First-principles data

- TaMo3N4 in R-3m, at 12 GPa: WC density of states within about 0.2 eV of the Fermi energy 0.636 states/eV per atom
- potarite (HgPd), (001) plane strained biaxially by +4.5%, remaining dimensions unchanged: PET-OMat-S (machine-learned potential) E_strained − E_unstrained 45.68 meV/atom, avg. in-plane stress (+ = tension) 7.897 GPa
- ordered PbS0.25Se0.5Te0.25 in P3m1: PBEsol (remark: without LO-TO splitting) maximum zone-center phonon frequency (no LO-TO splitting) 197 cm-1
- ordered NiSi0.25Ge0.75 in Pmn21: PET-OMat-S (machine-learned potential) (remark: without LO-TO splitting) maximum zone-center phonon frequency (no LO-TO splitting) 362 cm-1